| compound | space group | method | result |
|---|---|---|---|
| GdCuIn | P-62m | r²SCAN | calculated band gap 0.00 eV |
| Zn₃BeSe₂Te₂ | Pmm2, orthorhombic | r²SCAN | hole mass (harmonic mean over directions) 0.289 m_e; median energy of the optical transitions 5.469 eV |